Simulation summary

[r²SCAN+rVV10] Ru(0001), with a quarter layer of O in hcp hollows (2×2), Mo atom (bonded to 4 N, and to O and Ru of the surface) of intact adsorbed Mo(NtBu)2(NMe2)2, coverage 0.57 per nm²: shortest Mo-N bond distance = 1.75 angstrom, length of the longest molybdenum–nitrogen bond = 2.27 angstrom, adsorbate–substrate bond distance d(Mo–O) = 2.04 angstrom, adsorbate–substrate bond distance d(Mo–Ru) = 2.64 angstrom, height above the topmost non-hydrogen atom of the adsorbate-free surface = 1.3 angstrom